Calculated properties

We ran r²SCAN on Mg3Pd4Sn2 (P-3m1) and found that its Bader partial charge averaged over Mg sites is 1.58 e, its Bader partial charge averaged over Pd sites is -1.20 e and its Bader partial charge averaged over Sn sites is 0.04 e.
When intermetallic TaMoNi6 (Pmm2) is calculated with r²SCAN, the number of 5d electrons per tantalum atom in filled states is 4.1, the occupied Ta 5d band center relative to the Fermi level is -3.41 eV, the number of 4d electrons per molybdenum atom in filled states is 5.4, the occupied Mo 4d band center relative to the Fermi level is -3.31 eV, the number of 3d electrons per nickel atom in filled states is 8.8 and the occupied Ni 3d band center relative to the Fermi level is -2.30 eV.
When the lanthanum gold gallium silicide LaAu2GaSi (P4/nmm) is calculated with r²SCAN, the minimum gold–silicon bond distance d_min is 2.44 angstrom, the minimum gold–gallium bond distance d_min is 2.61 angstrom and the minimum lanthanum–silicon bond distance d_min is 3.32 angstrom.
We ran r2SCAN+U+rVV10 on Co(H2SeO3)2Cl2·2H2O (P21/c) and found that its m*_h (5° off [101]) is 11 m0 and its m*_h (7° off [10−1]) is 23 m0.
When CaGeO3 (C2/c) is calculated with r²SCAN, the bandgap pressure coefficient α_P is 40.1 meV/GPa, the calculated hydrostatic deformation potential of the gap (dE_g/dlnV) is -3.68 eV, the calculated logarithmic volume derivative of the minimum direct bandgap is -3.65 eV and the modulus of hydrostatic compression is 91.7 GPa. As measured, CaGeO3 (GdFeO3-type perovskite, Pnma) has a bulk modulus of 194 GPa (isothermal, from high-pressure compression).
When the rubidium mercury fluoride Rb2HgF6 (Fm-3m) is calculated with r²SCAN, the minimum mercury–fluorine bond distance d_min is 2.07 angstrom and the minimum rubidium–fluorine bond distance d_min is 3.08 angstrom.
We ran r²SCAN on BaSr3In (P21/c) and found that its V_zz at the Ba nucleus is -2.83 ×10²¹ V/m², its barium electric field gradient (EFG) asymmetry parameter is 0.77, its Ba NQCC (absolute value) is 16.1 MHz, its highest Ba NQR frequency is 8.81 MHz, its V_zz at the In nucleus is 3.14 ×10²¹ V/m² and its indium electric field gradient (EFG) asymmetry parameter is 0.51.
When intermetallic La2Rh3Al (R-3m) is calculated with r²SCAN, the E_form is -0.89 eV/atom.
When CeCs2Te3O12 (R-3m) is calculated with r2SCAN shifted to the HSE06 gap, the zero-frequency electronic refractive index is 1.87, the ε_∞ is 3.50, the RI at 589 nm is 1.92, the double refraction at long wavelengths is 0.051, the optical birefringence at 589 nm is 0.059 and the V-number is 25.
When Cu2PO4 (P-1) is calculated with HSE, the calculated bandgap energy is 1.06 eV.
When Tl2PdI2Br2 (Pmm2) is calculated with HSE, the calculated bandgap energy is 1.31 eV.
We ran r²SCAN on intermetallic TiNi (P31m) and found that its titanium 3d density of states at the Fermi energy per eV per titanium atom is 0.86 and its nickel 3d density of states at the Fermi energy per eV per nickel atom is 0.36.